ZnCdBi4O12 (Pm) | DFT-r2SCAN | mean distance from Zn to its 6 nearest neighbours: 2.168 Å | mean distance from Cd to its 6 nearest neighbours: 2.303 Å
ZnH2SeO5 (C2/c) | DFT-PBE | mean distance from Zn to its 6 nearest neighbours: 2.140 Å
SrHfZn3CdSb4 (#6) | DFT-PBEsol | mean distance from Zn to its 6 nearest neighbours: 2.866 Å | mean distance from Cd to its 6 nearest neighbours: 2.923 Å
MgZnGe4O10 (Amm2) | DFT-PBE | mean distance from Zn to its 6 nearest neighbours: 2.122 Å
Cd2ZnCuGe2O8 (Pm) | DFT-PBEsol | mean distance from Zn to its 6 nearest neighbours: 2.189 Å | mean distance from Cu to its 6 nearest neighbours: 2.162 Å
ZnSiO3 (zinc metasilicate) (#12) | DFT-PBEsol | mean distance from Zn to its 6 nearest neighbours: 2.236 Å
MgZn3F8 (Immm) | DFT-PBEsol | mean distance from Zn to its 6 nearest neighbours: 2.038 Å
CaZn3Cu2 (#65) | DFT-PBEsol | mean distance from Zn to its 6 nearest neighbours: 2.562 Å
ZnCdV2O7 (#5) | DFT-PBEsol | mean distance from Zn to its 6 nearest neighbours: 2.104 Å | mean distance from Cd to its 6 nearest neighbours: 2.321 Å